{"formula": "w-boron nitride", "sg": "P6₃mc", "xc": "LDA", "remark": "doubtful: it includes the strain energy of another functional's geometry", "energy relative to the Fmm2 structure [meV/atom]": -48.21}